Calculated properties

Compound, Symmetry, Theory, Enthalpy of formation [eV per atom]
CsLaCdSe₃, Cmcm, r2SCAN+rVV10, -1.65